Calculated properties

Compound & Space group & Method & Mean imaginary part of the interband dielectric function from 800 to 2500 nm \\
\hline
RuZrHf₂ & P4/mmm & DFT-r2SCAN & 33 \\